DFT results

According to RPBE, PdPt2Si (Cmcm) (remark: +0.19 eV and +0.34 eV on other faces) has a RPBE adsorption energy of H relative to that of OH of 0.09 eV. At the r²SCAN level, GaGeZr (010) (Cmcm) shows a H adsorption energy (r2SCAN) of 0.22 eV, an O adsorption energy (r2SCAN) of -0.17 eV and an E_ads(H) − E_ads(O) (r2SCAN) of 0.39 eV. At the r²SCAN level, MnN2W (Pbcm) shows a B0 of 267 GPa. According to r2SCAN+D4, SiSe (Cmc21) has a B0 of 28 GPa. According to r²SCAN, NaNi2Se2 (P-3m1) (without spin polarization) has an enthalpy of formation of -0.54 eV per atom. At the r²SCAN level, Mo2TaTi2 (110) (I4/mmm) (remark: on (110), next to Mo and Ti) shows a r2SCAN final-state (FS) energy of H2O split into neighbouring adsorbates of -3.43 eV. According to r²SCAN, LiMn3O6 (Cm) has a shear elastic modulus of 79 GPa and an elastic modulus of 199 GPa. At the r²SCAN level, AgNa2Sb (Cmcm) shows a B0 of 27 GPa. At the r2SCAN+rVV10 level, S12Ta7 (C2/m) shows an energy cost of exfoliation per unit area (ΔE_exf) of 27.1 meV/Å² and an exfoliation energy per unit area without the van der Waals term of 5.65 meV/Å². At the r2SCAN+rVV10 level, InPdSr (210) (Pnma) shows a specific surface energy of 0.89 J m⁻². At the r2SCAN+rVV10 level, MoRuV2 (Fm-3m) shows a shear elastic modulus of 127 GPa and an elastic modulus of 328 GPa. According to r²SCAN, B16Sc7Ta (P6/mmm) has a net magnetic moment μ of 0.00 Bohr magnetons per atom. At the HSE06 level, AgBaFSe (P4/nmm) shows a calculated VBM–CBM gap of 2.33 eV. According to derived from HSE06, and from the study of self-trapping (r2SCAN, with the carrier's self-interaction removed), with any spin-orbit correction, BiNbO4 (Pnna) has a calculated self-trapped electron level above the VBM (any SOC correction included in the gap) of 3.20 eV. According to r²SCAN, a neutral Zn-site vacancy in Hf4N3Zn (P63/mmc) (under zinc-rich conditions) has a defect formation enthalpy ΔHf of 2.36 eV. According to the study of doping limits (r2SCAN, against HSE06's band edges), CsLuMgTe3 (Cmcm) has a CBM energy minus n-type Fermi-level pinning energy of -0.02 eV.